Simulation summary

cubic antiperovskite Sr$_3$SnO by PBEsol => polycrystalline longitudinal sound velocity 4.493 km s⁻¹, S-wave velocity of the polycrystalline material 2.793 km s⁻¹, elastic Debye temperature θ$_D$ 307.4 K
Sn3Si5C4Ge4 (space group Cm) by PET-MAD-S 1.6 (machine-learned potential) => polycrystalline longitudinal sound velocity 6.145 km s⁻¹, S-wave velocity of the polycrystalline material 3.534 km s⁻¹, elastic Debye temperature θ$_D$ 451.9 K